crystal  theory  remark  result
single rhodium adatom on the bare NiSi(010) surface indexed in the Pnma setting with b as the smallest lattice parameter  r2SCAN+rVV10  probably depends on the cell's size; the thin slab distorts; the surface is metastable, as it has a lower form  nearest-neighbour distance to Si at the saddle point for the most facile hop 2.19 angstrom; adatom z coordinate at the saddle point of the easiest hop, with the clean surface's topmost atom at z = 0 1.38 angstrom; Bader charge at the saddle point for the most favorable hop -0.99 e; abs(m$_{s}$) of the adatom from Hirshfeld partitioning, saddle point of the lowest-barrier hop 0.00 Bohr magnetons
individual aluminum atom on otherwise adsorbate-free silicon (100) with rows of buckled dimers forming a p(2×2) structure  r2SCAN+rVV10  may depend on the cell and k-mesh  shortest distance to an Si atom at the most stable adsorption site 2.48 angstrom; h$_{ad}$ at the global-minimum site (zero at the clean surface's outermost atom) 1.10 angstrom; Bader charge in the ground-state adsorption site 1.06 e; adatom spin moment magnitude (Hirshfeld) at the preferred adsorption site 0.00 Bohr magnetons
a single Rh adatom at a B step (with a triangular microfacet), with Si in every second site of its edge, of Rh(111)  PBEsol  the added element's arrangement is assumed  distance to the nearest Si atom at the step's foot 2.25 angstrom; Bader charge at the step's foot -0.39 e; Hirshfeld spin moment, absolute value, at the step's foot 0.00 Bohr magnetons